Calculated properties

When a free-standing (101) slab of polar orthorhombic (Pca21) HfO2 with 6 cation layers (polar axis along c, 3 H2O adsorbed on each surface and 1 H⁺ transferred from the positive to the negative surface per 36 Å² cell) is calculated with HSE06 on r2SCAN+rVV10 geometries (remark: not checked against measurements; the bare film is only metastable), the total adsorption energy E_ads of H2O per cell, referenced to the clean film (negative = exothermic) is -8.908 eV.

When a free-standing (011) slab of polar orthorhombic (Pca21) ZrO2 with 8 cation layers (polar axis: c, surface substitution: one O by 2 F, substitutions per face: 3, cell area: 38 Å²) is calculated with r2SCAN+rVV10 (remark: not checked against measurements; includes the effect of the field from its faces' net charge; the bare film is only metastable), the ΔE_rxn per O exchanged for 2 F (clean-slab reference, HF consumed, H2O formed, negative if favored) is -2.171 eV.

When a free-standing (100) film of 6 cation layers cut from antipolar orthorhombic (Pbca) Hf0.5Zr0.5O2 (indexed on a 10.0 × 5.2 × 5.1 Å cell, Hf and Zr in alternate planes, with 2 NH3 taken up on each face per 27 Å² cell) is calculated with r2SCAN on r2SCAN+rVV10 geometries (remark: not checked against measurements; the bare film is only metastable), the ΔE per adsorbed NH3 with respect to the clean film (negative when adsorption is favored) is -1.218 eV.